Task: estimate the HSE06 result for a (10-10)-oriented hexagonal CoW surface in #194 (slab thickness = 4.1 Å).
Answer: work function 4.41 eV

Task: estimate the PBEsol result for cubic Ir6Zr2B in #225.
Answer: volume 14.4 Å³ per atom

Task: estimate the HSE06 result for a (001)-oriented tetragonal Sn6Rh4Ba surface in #121 (slab thickness = 9.6 Å).
Answer: theoretical band gap 0.00 eV

Task: estimate the r2SCAN result for a Cd atom occupying an Au lattice site (site 2 of 3) in monoclinic Au12Ba in #12 (1 out of 24).
Answer: density of states within about 0.4 eV of the Fermi level 0.242 states/eV per atom

Q: What does MS0 give for a (010)-oriented monoclinic V2SrO6 surface in #12 (slab thickness = 3.6 Å)?
A: The electron affinity is 4.28 eV.

Q: What does r2SCAN give for a Ni atom occupying an Al lattice site in hexagonal Al2Pt3Zr in #194 (1 out of 12)?
A: The lattice constant a is 4.277 Å, the lattice constant c is 12.15 Å, the mean distance from the doped site to its 7 nearest neighbours is 2.654 Å and the change in volume per atom is -0.730 %.

Q: What does EAM (force field) give for orthorhombic Co3Pt in #69?
A: The shear modulus (Hill average) is 54.17 GPa, the Young's modulus (Hill average) is 148.8 GPa, the elastic constant C11 is 232.8 GPa, the elastic constant C12 is 175.0 GPa, the elastic constant C13 is 179.3 GPa and the elastic constant C33 is 226.1 GPa.

Q: What does HSE06 give for a neutral Ba-on-Sr antisite in hexagonal Sr2Ba3Sb3 in #193 (32-atom host supercell, chemical potentials taken from the elemental phases) (remark: doubtful: it includes the strain energy of another functional's geometry)?
A: The formation energy is -0.11 eV.

Q: What does r2SCAN give for Ca substituting for Mg (site 3 of 3) in Mg9In4 in I4/m (1 in 27)?
A: The density of states within about 0.4 eV of the Fermi level is 0.372 states/eV per atom.

Q: What does PBEsol give for the (001) surface of rock-salt YSe in Fm-3m (11.4 Å film)?
A: The density of states within about 0.2 eV of the Fermi level is 0.520 states/eV per atom.

Q: What does revTPSS give for cubic Mo3Ti in #225 (remark: doubtful: it includes the strain energy of another functional's geometry)?
A: The formation energy is -0.12 eV per atom.

Task: estimate the PBEsol result for a Rb atom occupying a K lattice site in tetragonal ZnNaK2F6 in #87 (1 out of 6).
Answer: density of states within about 0.4 eV of the Fermi level 0.604 states/eV per atom